Calculated properties

Q: What does PBEsol on HSE06 geometries give for an Os-for-Ti substitution (Os_Ti) in tetragonal strontium titanate (charge +3, spin 1/2, about C1 symmetry, nucleus: Os with 6 O at 1.82 to 1.89 Å, part of the defect and with the most spin) (remark: transition-metal guests' couplings missed their lab check; much of the isotropic part may be the PAW potential's error; the PAW potential made test molecules' isotropic parts too large; some of the distortion may be the host's own; the orbital term is left out, and may be large; the isotropic part lacks core polarization)?
A: The isotropic hyperfine parameter a of ¹⁸⁹Os is -197 MHz.